Simulation summary

Zr6CN5 (C2/m) / r2SCAN / shear modulus 163 GPa / elastic modulus 403 GPa
one-dimensional long-period superstructure PdCu3(111) surface (P4/mmm) / r2SCAN / surface energy γ 1.82 J/m2